Computed values

SCAN predicts that V substituting for Ge in alpha-GeTe in R3m (1 in 16) has a total spin moment ms of the cell of 3 Bohr magnetons and a largest local magnetic moment (spin contribution) of 2.509 Bohr magnetons.
GGA-PBEsol gives a neutral vacancy on the gallium sublattice (next to 1 N) in Ga3NP2 in Imm2 (supercell size: 30 atoms) (remark: doubtful: the moment doesn't fit the electron count, so bands are partly filled on this k-mesh) a total spin moment ms of the cell of 0.899 Bohr magnetons and a largest local magnetic moment (spin contribution) of 0.224 Bohr magnetons.